## formation of SiH3(OH) and SiF(OH)2(OSiH3) from H2O and SiF(OH)(OSiH3)2 in aqueous solution, 1 M undissociated species in pure water, implicit solvent only
r²SCAN-D4/SMD//B3LYP-D4 results
remark: checked against only a few measurements
ΔG_rxn at 25 °C: 3.2 kJ mol⁻¹

## aqueous-phase conversion of Hf(OH)3(OHf(OH)3) and H2SO4 into S(O)2(OH)(OHf(OH)3) and Hf(OH)4, 1 M undissociated species in pure water, implicit solvent only
DLPNO-CCSD(T)/CBS//B3LYP-D4 plus ωB97M-V/SMD solvation results
remark: checked against only a few measurements
ΔG_rxn at 25 °C: -21.7 kJ mol⁻¹